Simulation summary

DFT (r2SCAN) predicts that the C-Hf pair (C_{O}–Hf_{Al}) in α-alumina (charge state -1) has an Al Bader charge averaged over 2 atoms located 2.2 Å from the center of the defect of 2.46 e, a QTAIM charge of a single O atom 2.2 Å away from the defect centre of -1.60 e, an O Bader charge averaged over 3 atoms located 2.3 Å from the center of the defect of -1.58 e, a QTAIM charge of a single Al atom 2.6 Å away from the defect centre of 2.46 e, a QTAIM charge of a single O atom 2.8 Å away from the defect centre of -1.68 e and a Bader charge of one O atom 3.1 Å from the defect center (lower value of the 2 types at that distance) of -1.68 e.

r2SCAN on r2SCAN+rVV10 geometries gives a surface Al atom (bonded to 3 N, and to F of the adsorbate; 0.2 Å above the adsorbate-free surface's top heavy atom) beside reacted MoF6 (split into F4Mo (on Al and N) and 2 × F (on Al)) on AlN(10-10) (clean surface) (surface coverage 1.08 nm⁻²) (remark: other products may be lower) a ground-state partial charge on Al from Bader analysis of 2.43 e and an atoms-in-molecules (AIM) charge on Al with the core vacancy present and its charge counted of 2.78 e.